Computed values

Compound, Space group, System, Theory, Result
orthorhombic La2Ni3AlGe4, "C222, no. 21", "Ge-site Si (site 1 of 3), 1 of 12 replaced", r²SCAN, a 5.880 Å; b-axis length 5.881 Å; unit cell dimension c 10.17 Å; average distance from the dopant site to its 4 nearest neighbors 2.348 Å; change in average atomic volume -0.511 %
hexagonal MgScAu2, "P6_3/mmc, no. 194", -, r²SCAN, a 4.546 Å; unit cell dimension c 8.593 Å; ρ_calc 10.00 g/cm^3; mean NN distance 2.768 Å; shortest nearest-neighbor distance 2.728 Å